DFT results

carbon (C) (Fd-3m, #227), substitutional Be impurity (BeC), charge 0, spin 1, about Cs symmetry, nucleus: C with 4 C at 1.50 to 1.55 Å, 1.5 Å from the atom with the most spin, mean of 2 alike, the higher in isotropic coupling's size of 2 such by HSE06 → smallest-magnitude principal component of the carbon-13 HFC tensor -2.46 MHz, intermediate-magnitude principal value of the ¹³C hyperfine tensor -6.45 MHz, largest-magnitude principal value of the ¹³C hyperfine tensor -7.03 MHz, core contribution to A_iso(¹³C) -0.49 MHz